Calculated properties

the gas-phase dissociative ionization e⁻ + BaH2 → BaH + H⁺ + 2 e⁻
functional: PBE0-D3(BJ)//ωB97X-D3(BJ)
remark: not checked against measurements
reaction threshold energy from thermochemistry at 0 K: 15.96 eV

gas-phase dissociation MoO2Cl2(py) → MoO2Cl(py) + Cl, py: pyridine
functional: PBE0-D3(BJ)//ωB97X-D3(BJ)
remark: not checked against measurements
D_0: 3.25 eV

a-InGaZnO4 obtained at a quenching rate of 3 K ps⁻¹, O atom (of a hydroxyl; neighbours Zn at 2.13 Å (which has 5 O), In at 2.21 Å (5 O), In at 2.49 Å (6 O); H at 0.970 Å; 0.97 Å from the defect) at interstitial H (charge +1; as a hydroxyl; nearest metals Zn at 2.4 Å, Zn at 2.5 Å, In at 2.6 Å, In at 2.8 Å and Ga at 3.3 Å)
functional: LAK on r2SCAN geometries
remark: such values missed their lab check; a learned potential made the glass
¹⁷O quadrupole coupling C_Q (eQV_zz/h): -6.12 MHz
EFG asymmetry parameter η: 0.17

short-circuited SrRuO3/KNbO3/SrRuO3 (001) capacitor with a tetragonal P4mm film and SrO-terminated electrodes, 17 cation planes thick, ending in NbO2, cubic perovskite SrRuO3 strained to fit the film, abrupt single-domain model, planes counted from the interface that the polarization points away from
functional: r2SCAN+rVV10
remark: not checked against measurements
mean Bader charge per cation in cation plane 1: 2.84 e
mean Bader charge per cation in cation plane 2: 0.83 e
mean Bader charge per cation in cation plane 3: 2.86 e
mean Bader charge per cation in cation plane 4: 0.83 e
mean Bader charge per cation in cation plane 5: 2.86 e
mean Bader charge per cation in cation plane 6: 0.83 e

neutral Ge–O bond hydrolysis in Ge(OH)2F–OGe(OH)3 (GeO2 cluster model) in water, 3 additional explicit water molecules, pure water, associative mechanism
functional: LC-ωPBE-D3(BJ)/SMD//B3LYP-D4
remark: this method missed its lab check; in ωB97M-V/SMD it lies below a neighboring minimum, so is no barrier from that side
G(TS2) − G(separated reactants) for H transfer at 25 °C: 0.7 kJ/mol

Ru(0001) surface with a 1/4 ML p(2×2) oxygen adlayer in hcp hollow sites, surface Ru atom (bonded to 9 Ru, and to O of the adsorbate; 1.2 Å below the adsorbate-free surface's top heavy atom) beside intact adsorbed CO2, coverage = 0.99/nm2
functional: r2SCAN on r2SCAN+rVV10 geometries
Bader atomic charge q(Ru) in the electronic ground state: 0.09 e
QTAIM charge of Ru in the presence of the core hole, including the hole's charge: -0.19 e

amorphous In-Ga-Zn-O (In:Ga:Zn = 2:1:3), O atom (bonded to 2 In and 1 Ga; 3.01 Å from the defect) at interstitial H (charge +1; as a hydroxyl; nearest metals Zn at 2.5 Å, Zn at 2.5 Å, In at 2.7 Å, Zn at 2.7 Å and In at 3.0 Å)
functional: LAK on r2SCAN geometries
remark: such values missed their lab check; a learned potential made the glass; the sign means little, as η is near 1
¹⁷O quadrupole coupling C_Q (eQV_zz/h): -4.41 MHz

amorphous In-Ga-Zn oxide (In:Ga:Zn = 3:1:1), O atom (neighbours In at 2.15 Å (which has 5 O), In at 2.25 Å (6 O), In at 2.27 Å (6 O), In at 2.52 Å (6 O); 2.76 Å from the defect) at interstitial H (charge -1; as H on metal; nearest metals Zn at 1.7 Å, In at 1.9 Å, In at 3.0 Å, In at 3.3 Å and Ga at 3.4 Å)
functional: LAK ΔSCF on r2SCAN geometries
remark: not checked against measurements; a learned potential made the glass; usually not the lowest form at this charge; without the cell's charged background, about 0.2 eV higher per unit of positive charge
O 1s BE shift vs. mean O BE of the defect-free film: -0.91 eV

amorphous In-Ga-Zn-O (In:Ga:Zn = 3:1:2), In atom (bonded to 6 O at 2.11 to 2.35 Å), non-defective cell, melt-quench realization 5
functional: LAK on r2SCAN geometries
remark: such values missed their lab check, which had only other elements; a learned potential made the glass
¹¹⁵In nuclear quadrupole coupling constant (C_Q): 182 MHz

Ti(C2H4)Cl3(ads) → TiCl3(ads) + C2H4(ads) on Al3Ti(110) with Al termination
functional: rev-vdW-DF2
remark: this method puts whole depositions too far uphill
ΔE_rxn (species adsorbed separately): 0.52 eV

Hf(NH3)CpCl2 adsorbed on Hf/N-terminated HfN(100)
functional: RPBE//rev-vdW-DF2
remark: the same calculation in rev-vdW-DF2 missed its lab check; the program warned about an electronic state; some starts fell apart, so it may be short-lived
formation energy relative to Hf(s), CH4(g), HCl(g), NH3(g) and H2(g): 2.01 eV

zinc-blende phase of GaN in which calcium substitution for 12.5% of the cations is compensated by vacancies on 4.17% of the nitrogen sublattice, relaxed lattice parameters and positions (zero stress), one Ga42Ca6N46 SQS, no configurational averaging
functional: r²SCAN
remark: not checked against measurements
ΔE relative to wurtzite: 38.7 meV per formula unit

gas-phase reaction Ta(iBu)F4 → TaHF4 + Me2C=CH2
functional: ωB97M-V//PBE0-D3(BJ)
remark: not checked against measurements; the saddle lies below the separated products
Δ‡H at 298 K (one step): 110.9 kJ/mol
Gibbs activation energy of the one-step reaction at 298 K and 1 bar: 117 kJ/mol
Gibbs activation energy of the one-step reaction at 500 K and 1 bar: 120 kJ/mol
Gibbs activation energy of the one-step reaction at 700 K and 1 bar: 123 kJ/mol

(101) surface of α-cristobalite SiO2 with a single-silanol density of 4.9 nm⁻², etch step (*O)3Si(OCH3) + HF(g) + H2O(g) → (*O)2SiF(OCH3) + *OH + H2O(g) (HF breaking the Si-O back bond, with H2O as the proton's relay), 1.63 nm² surface cell
functional: rev-vdW-DF2//r2SCAN+rVV10
remark: not checked against measurements; the product is barely a minimum
energy change on forming the adsorbed products from the separated reactants: -0.14 eV

Al2O3 (bulk) (R-3c), etch reaction 1/2 Al2O3(s) + 3 HCl(g) + CO(g) → AlCl3(CO)(g) + 1.5 H2O(g)
functional: RPBE//r2SCAN+rVV10
remark: only r2SCAN+rVV10 has a lab check's verdict
overall reaction energy per atom removed: 0.06 eV

gas-phase dissociative ionization e⁻ + GeMe3(OCH2CF3) → GeMe3 + OCH2CF3⁺ (rearranged) + 2 e⁻
functional: r2SCAN-D4//ωB97X-D3(BJ)
remark: not checked against measurements
reaction threshold energy from thermochemistry at 0 K: 11.88 eV

layered hexagonal (held flat) Al0.83Sc0.17N with Lu on 16.7% of the cation sites, stress-free, one quasi-random Al32Sc8Lu8N48 cell
functional: HSE06 on r2SCAN+rVV10 geometries
remark: not checked against measurements
highest occupied level relative to that of the wurtzite phase, aligned at the anions: 1.34 eV
conduction band minimum relative to that of the wurtzite phase, anion-aligned: -0.41 eV

gaseous NbF5(OMe2)
functional: PBE0-D3(BJ)
shortest Nb-F bond length (center to ligand): 1.833 angstrom
longest Nb-F bond length, centre to ligand: 1.872 angstrom
Nb-O bond length (central atom to ligand): 2.263 angstrom
intrinsic atomic orbital charge on the central Nb: 2.17 e
QTAIM charge on the central Nb: 3.15 e

hydroxylated m-ZrO2(-111) with 4.5 bridging OH/nm², reaction MoCl5 → MoCl4* + Cl* at a full inhibitor layer of bis(dimethylamino)dimethylsilane (bound by SiMe2(NMe2)2 + H* → SiC4H12N* + C2H7N; 2.3 per nm²), 1.33 nm² supercell, gas pressure 10 Pa
functional: transition-state theory on r2SCAN+rVV10
remark: not checked against measurements; from a constrained structure, not a true saddle; the reference layer relaxed to a lower form; with estimated vibrations
log10 of the prefactor of the reaction from the adsorbed state in s⁻¹ at 400 °C: 12.4
common logarithm of the forward reaction rate coefficient (per second, from the adsorbed state) at 400 °C: -15.2

α-GaN, hydrogen interstitial paired with a phosphorus-on-nitrogen substitution (H_i–P_N), charge 0, spin 1/2, about Cs symmetry, nucleus: Ga with 4 N at 1.91 to 1.96 Å, 4.21 Å from the atom with the most spin, mean of 2 alike
functional: r2SCAN on HSE06 geometries
remark: this charge is never the stable one; the isotropic part lacks core polarization; in a test radical the isotropic part was over 25% off the all-electron value
⁶⁹Ga isotropic hyperfine coupling: 39.9 MHz
dipolar hyperfine coupling T(⁶⁹Ga) (A∥ = A_iso + 2T): 2.42 MHz

aqueous species Ga(NH3)3(OH)(H2O)2²⁺, octahedral structure, 2S + 1 = 1
functional: B3LYP-D4/C-PCM with 12 explicit outer waters
⟨r(Ga–NH₃)⟩: 2.065 angstrom
average Ga–OH bond length: 1.949 angstrom
average Ga–O_w bond distance: 2.106 angstrom
hydrogen-bond number N_HB (donor: solute, acceptor: outer waters): 9
number of H-bonds accepted from outer-shell waters: 3

H-covered Si(001)-2×1 with unrebonded SB steps, reaction Si3H8(g) + H* → Si2H5* + SiH4(g) (exchange with a surface group; the molecule's Si atom gives one of its own H atoms to the leaving group, and takes the surface's) at a surface Si atom at a step's edge, 4.73 nm² surface cell
functional: r2SCAN+rVV10
r(Si-Si), bond formed, in the product geometry: 2.35 angstrom
length of the newly formed Si-H bond in the product: 1.49 angstrom

clean Si(001)-2×1, with its top layer of Ge, reaction Te (adatom) + Ge (top layer) → Te (top layer) + Ge (adatom) (incorporation of an adatom), 2.36 nm² supercell
functional: HSE06-D3(BJ)//r2SCAN+rVV10
remark: includes a rearrangement of the surface; its k-points omit Γ, so the gap may be too wide
calculated gap of the thin slab with its surface states (with Te in the top layer, and the Ge atom that it displaced as an adatom nearby): 1.09 eV
highest occupied level of the slab (with Te in the top layer, and the Ge atom that it displaced as an adatom nearby, relative to vacuum): -5.28 eV
lowest unoccupied level of the slab (with Te in the top layer, and the Ge atom that it displaced as an adatom nearby, relative to vacuum): -4.19 eV

OH-terminated amorphous HfO2 (6.7 OH nm⁻²), reaction Hf(NEtMe)4 → HfC12H32N4(H)* (in which the surface's O-H bond parts, with what it took from the surface in brackets; Hf(NEtMe)4 = tetrakis(ethylmethylamido)hafnium) at a full inhibitor layer of butylphosphonic acid (bound by BuPO3H2 + OH* → PC4H10O3* + H2O; 3.3 per nm²), 1.19 nm² supercell
functional: optB88-vdW//r2SCAN+rVV10
remark: not checked against measurements; an unconfirmed saddle; one patch of a glass that a learned potential made
energy of the transition state with respect to the separated reactants: 0.47 eV
transition-state energy relative to the adsorbed state: 1.58 eV
change in transition-state energy on inhibition, inhibited minus uninhibited, most favourable site on each surface: 2.20 eV